r2SCAN gives WV4 (P-1) a DOS near E$_F$ (about ±0.4 eV) of 1.333 states/eV per atom and a highest zone-center phonon frequency of the computed cell of 263.8 cm⁻¹.

r2SCAN gives monoclinic NaAsTi$_2$O$_6$ (C2/m) a V/N of 13.3 Å³ per atom.